Simulation summary

Q: What does r2SCAN+rVV10 give for Cu2 Rb2 Sn1 Te4 (Fmm2)?
A: The net magnetic moment μ is 0.00 μB/atom.

Q: What does rev-vdW-DF2 give for Bi2 Sb1 Te3 (P-3m1)?
A: The net magnetic moment μ is 0.00 μB/atom.

Task: estimate the r2SCAN0 result for Hf7 O16 Th1 (Fm-3m).
Answer: net magnetic moment μ 0.00 μB/atom

Task: estimate the r2SCAN result for La2Pt6Al (P-3m1).
Answer: net magnetic moment μ 0.00 μB/atom

Q: What does r2SCAN+rVV10 give for Cu3 Hg1 Te2 (C2/m)?
A: The net magnetic moment μ is 0.00 μB/atom.

Task: estimate the r2SCAN result for Ga1 N3 Ti4 (P6₃/mmc).
Answer: net magnetic moment μ 0.00 μB/atom

Q: What does r2SCAN give for Ag4 In1 (Pnma)?
A: The net magnetic moment μ is 0.00 μB/atom.

Q: What does r2SCAN give for B2 Mg3 Rh5 (P4/mbm)?
A: The net magnetic moment μ is 0.00 μB/atom.